DFT results

the reaction Ir(MeCp)(chd)* → Ir(cyclo[C(CH2)CHCHCHCH])(chd)* + H* on Ir(211) precovered with 7.7 CO per nm², 1.82 nm² cell, chd: 1,3-cyclohexadiene | r2SCAN+rVV10//rev-vdW-DF2 (remark: the same calculation in rev-vdW-DF2 missed its lab check on clean surfaces' barriers; an adsorbate's ring lies on the surface, and has nearly left its metal) | activation barrier from the adsorbed reactant 0.44 eV
the reaction HCl* → Cl* + H* on Al/Co-terminated CoAl(110) precovered with 7.7 Cl per nm², 0.91 nm² cell | RPBE//rev-vdW-DF2 (remark: the saddle is mainly another motion than the bond's breaking; the reactant is unbound in this method, so this means little) | activation barrier from the adsorbed reactant 0.59 eV
the reaction Ru(dmpd)2* → Ru(CH3C(CH)CHC(CH2)CH3)(dmpd)* + H* on Ru(0001) precovered with 5.0 O per nm², 1.59 nm² cell, dmpd: 2,4-dimethylpentadienyl | optB88-vdW//rev-vdW-DF2 (remark: the same calculation in rev-vdW-DF2 missed its lab check on clean surfaces' barriers) | activation barrier from the adsorbed reactant 0.35 eV | energy of the transition state less that on the clean surface, both relative to the gas 0.19 eV
Br loss from adsorbed ScBr3 to give ScBr2* and Br* on the Al/Sc termination of Al3Sc(111) after preadsorption of 8.6 CH3/nm², cell cross-section 1.16 nm^2 | RPBE//rev-vdW-DF2 (remark: the layer rearranges into a higher form than its reference, and a lower one may exist; the barrier may be too high, as the path starts above the reactants' lowest state; the saddle has no imaginary mode on a rigid slab) | activation barrier from the adsorbed reactant 2.70 eV
the reaction AlH2(EtCp)* → AlH2* + (EtCp)* on Al/Ru-terminated RuAl(110) | rev-vdW-DF2 (remark: this method missed its lab check; an adsorbate's ring lies on the surface, and has nearly left its metal; close to its periodic image, so may depend on the cell's size; the barrier may be too low, as DFT didn't follow the whole path) | activation barrier from the adsorbed reactant 1.26 eV
reaction MoH2Cp2* → MoH2(Cp)* + (Cp)* on Si-terminated tetragonal MoSi2(112) precovered with 3.6 N(CH3)2 per nm², cell cross-section 1.65 nm^2 | rev-vdW-DF2 (remark: this method missed its lab check on clean surfaces' barriers; a lower path may have been missed; DFT didn't follow the whole path) | activation barrier from the adsorbed reactant 1.73 eV | energy of the transition state relative to the gas-phase reactant 1.25 eV
Si3H8* → SiH3SiH2SiH2* + H* step on the Si-terminated RhSi(011) slab (MnP prototype, axes b < a < c) | RPBE//rev-vdW-DF2 (remark: it probably has a faster way to split; the reactant is unbound in this method, so this means little) | activation barrier from the adsorbed reactant 0.01 eV
Al(C2H5)2I* dissociating to Al(C2H5)2* + I* on Al/Cu-terminated η2-CuAl(001) (b < c < a) | optB88-vdW//rev-vdW-DF2 (remark: the same calculation in rev-vdW-DF2 missed its lab check; the saddle has no imaginary mode on a rigid slab) | activation barrier from the adsorbed reactant 0.39 eV | energy of the transition state relative to the gas-phase reactant -1.59 eV
CH3CH(CH3)NH2* → CH3CH(CH3)NH* + H* on the Al-terminated NiAl(100) surface | RPBE//rev-vdW-DF2 | activation barrier from the adsorbed reactant 0.90 eV | energy of the transition state relative to the gas-phase reactant 0.08 eV
elementary step CHCNH2* → CHCNH* + H* on the Al/Cu-terminated θ-CuAl2(101) surface | r2SCAN+rVV10//rev-vdW-DF2 (remark: the same calculation in rev-vdW-DF2 missed its lab check; the surface itself rearranges) | activation barrier from the adsorbed reactant 1.39 eV | energy of the transition state relative to the gas-phase reactant -1.36 eV
reaction Mo(PhEt)2* → Mo(PhEt)* + PhEt* on Mo(110) precovered with 4.6 H per nm², 1.75 nm² cell, PhEt: ethylbenzene | RPBE//rev-vdW-DF2 (remark: the path may rise further; only an estimate, as no saddle converged; the reactant is unbound in this method, so this means little) | activation barrier from the adsorbed reactant 1.19 eV
the reaction cyclo[C(CH2CH3)(SiH3)CHCHCHCH]* → (EtCp)* + SiH3* on Co/Si-terminated CoSi2(110) | r2SCAN+rVV10//rev-vdW-DF2 (remark: the same calculation in rev-vdW-DF2 missed its lab check; a lower path, on which other bonds change too, may exist; it probably has a faster way to split) | activation barrier from the adsorbed reactant 2.20 eV | energy of the transition state relative to the gas-phase reactant 0.25 eV